* Th5RuSb3 in P63/mcm: r²SCAN+rVV10 volume 27.9 Å³/atom
* Sr12HgCo5Si12O42 in P1: r²SCANh (remark: the magnetic order is undecided) largest atomic moment 2.50 μB, magnetisation 0.03 T, lead of parallel spins over the best other order -4 meV per magnetic atom
* zirconium molybdenum nitride Zr₇MoN₈ in Fm-3m: r²SCAN+rVV10 bulk modulus 274 GPa
* ZnCd₇Cu₁₆Si₈S₃₂ in Cm, gap: HSE06, wavelength: 589, thickness: 500: an independent-particle absorption spectrum (r²SCAN, shifted to HSE06's gap) calculated height of the onset of absorption above the band gap 0.20 eV, refractive index at 589 nm 2.60, birefringence at 589 nm 0.063
* (100)-oriented GeO surface in P2₁2₁2₁: r²SCAN surface energy 0.38 J/m2
* zircon-type YAsO₄ in I4₁/amd, neutral oxygen vacancy defect (Vac_O): HSE06 change of the net moment by a vacancy 0.00 μB
* In24HfAs7Se24 in P1: r²SCAN+rVV10 (remark: the magnetic order is undecided) largest atomic moment 0.12 μB, magnetisation 0.01 T
* Ru-Rh compound Ru₅Rh in Cm, isolated Cr solute atom: r²SCAN heat of solution of Cr 0.02 eV, heat of solution of Cr at saturation 0.56 eV, change of volume by one atom of Cr -0.8 Å³
* Mg-Ag-Cd compound MgAg₂Cd₂ in C2/m, (001) surface plane: r²SCAN surface energy 0.93 J/m2
* iridium platinum indium boride Ir₃₂PtIn₁₅B₃₂ in C2/m: r²SCAN formation energy -0.25 eV/atom
* cobalt zinc boride Co₂ZnB in C2/m: r²SCAN+rVV10 density 8.22 g/cm³, energy above competing phases 43 meV/atom, cohesive energy 4.63 eV/atom, states at Fermi level 0.54 per eV per atom
* (110)-oriented Ag₁₆TlB₁₅Se₃₂ surface in I-4: r²SCAN surface energy 0.18 J/m2